When an extra Mo atom in amorphous Hf2Si2O5N2 (mean over cells' lowest sites) is calculated with DD-PBE0 on r²SCAN geometries (remark: not checked against measurements; a learned potential made the glass), the transition level above valence band (+5/+4) is 1.01 eV, the transition level above valence band (+4/+3) is 1.50 eV, the transition level above valence band (+3/+2) is 2.57 eV and the transition level above valence band (+2/0) is 3.46 eV.